Calculated properties

DFT (LDA) run on CuAlTe2 (P3m1), +1% biaxial strain in the (0001) plane (remark: without LO-TO splitting) finished: highest Γ-point phonon frequency = 344 cm-1
rev-vdW-DF2 run on SnGeO2 (P4/nmm), -3% biaxial strain in the (001) plane (remark: without LO-TO splitting) finished: highest Γ-point phonon frequency = 552 cm-1